Si(110), with one H on each top Si atom, etch step Cl2(g) → Cl (on a further Si) + Cl (on the site's own Si and its neighbour Si), with the surface's Si-Si and Si-Si parted (the first reaction of Cl2 near the Si-Si back bond of (*Si)(*SiH)2SiCl), 1.25 nm² cell | r²SCAN+rVV10 | dipole change Δμ per cell along the outward surface normal (TS minus starting surface): -0.58 e Å | TS Hirshfeld charge (reacting Si atom): 0.13 e | outward dipole moment of the cell with the products adsorbed, relative to the unreacted surface: -0.16 e Å
α-cristobalite SiO2(101) with a single-silanol density of 4.9 nm⁻², reaction O-BCl2* + N2H4 → O-BCl(NHNH2)* + HCl (co-reactant's ligand exchange; following O-H* + BCl3 → O-BCl2* + HCl; the grafted B is bonded to one O of the surface), computational cell spanning 1.63 nm^2 | r²SCAN+rVV10 | outward dipole moment change Δμ per cell after the reaction step, relative to the surface before it, excluding any gas-phase product: 0.20 e Å
Si0.5Ge0.5(100)-(2×1):H (one H per dimer atom), etch step (*GeH)(*Si)2SiH + F2(g) → (*GeH)(*Si)SiHF + *SiF (F2 breaking the Si-Si back bond), attack on the 2.36 Å bond of Si, initial distances to H, Si, Si and Ge of 1.49, 2.35, 2.36 and 2.46 Å respectively, 1.22 nm² slab cell | r²SCAN+rVV10 (remark: one random arrangement of the alloy) | outward surface dipole change per cell from before to after the step, with any gas-phase product removed: -0.17 e Å
Ge(111) with a single hydrogen atom chemisorbed on each first-layer germanium atom, etch step (*Ge)3GeH + F2(g) → (*Ge)2GeHF + *GeF (F2 breaking the Ge-Ge back bond), lateral cell size: 1.25 nm² | r²SCAN+rVV10 | outward surface dipole change per cell from before to after the step, with any gas-phase product removed: -0.12 e Å